Computed values

Calculations on calcium nickel germanide (CaNiGe) (P4/nmm) with r²SCAN yield a volume of 19 A^3/atom.